First-principles data

TiWCoAg [Pm] by GGA-PBEsol -> mean nearest-neighbour (NN) distance of silver for a coordination number of 9 2.775 angstrom